Computed values

TiNbAlC (P-6m2) by DFT (r2SCAN) → unscreened free-carrier plasma energy ħω_p 3.24 eV, minimum unscreened plasma energy over polarizations 2.44 eV, lowest-energy plasmon 17.67 eV, solar absorptivity of the opaque material 48 %, luminous transmittance of a 10 nm thick film 30 %, width of the hyperbolic frequency range 0.00 eV
La₂RhGa₈ (P4/mmm, #123) by DFT (r2SCAN) → width of the hyperbolic frequency range 0.00 eV, mean interband ε″ (800–2500 nm) 46